DFT results

Ru2KRb3O8 (P-3m1, no. 164) by r2SCAN -> Ru–O nearest-neighbor distance 1.74 Å, K–O nearest-neighbor distance 2.60 Å, Rb–O nearest-neighbor distance 2.70 Å
GaTl2Br3 (Immm, no. 71) by r2SCAN+rVV10 -> Ga–Br nearest-neighbor distance 3.10 Å, Tl–Br nearest-neighbor distance 3.25 Å